Calculated properties

| Compound | Space group | Functional | Result |
|---|---|---|---|
| In2GeIBrCl2 | I4mm, No. 107 | r²SCAN+SOC | energy separation of the spin-split valence bands 0.00 meV; α (VB spin splitting) 0.07 eV Å; spin-splitting energy ΔE (CB) 0.00 meV |
| C30H18O6 | P-1, No. 2 | r²SCAN+rVV10 shifted to the HSE06 gap | index of refraction at 589 nm along a principal axis tilted 52° from b 1.73; principal refractive index at 589 nm (39° from a) 2.06; refractive index at 41° from [001] at a wavelength of 589 nm 2.18 |
| Rb5SiAs3 | Pnma | r²SCAN+rVV10 | energy separation ΔE to the next valence band 0.00 eV |
| Ba2Zn2AsPO | Cm, No. 8 | r²SCAN | electron effective mass m_n* (density of states) 0.43 m_e; effective density of states at the conduction band edge at 300 K 7.2e+18 per cm³; gap to the next-higher conduction band 1.09 eV; hole mass 0.63 m_e; hole density-of-states effective mass 1.5 m_e; N_v at 300 K 4.8e+19 per cm³ |